| Crystal | System | Functional | Remark | Bond dissociation energy at 0 K [eV] |
|---|---|---|---|---|
| gas-phase dissociation AlMe2(dmp) → AlMe(dmp) + CH3 | dmp: 3-dimethylaminopropyl | r²SCAN-D4//ωB97X-D3(BJ) | not checked against measurements | 3.36 |
| gas-phase dissociation GaMe(iPr) → Ga(iPr) + CH3 | - | PBE0-D3(BJ)//ωB97X-D3(BJ) | not checked against measurements | 1.50 |
| the gas-phase dissociation WOCl2 → WCl2 + O | - | CCSD(T)//ωB97X-D3(BJ) | not checked against measurements; some of this molecule's thresholds have a large triples correction; a ground state's spin is unsure | 7.72 |
| the gas-phase dissociation TaCl4(NEt2) → TaCl3(NEt2) + Cl | - | r²SCAN-D4//ωB97X-D3(BJ) | not checked against measurements | 3.89 |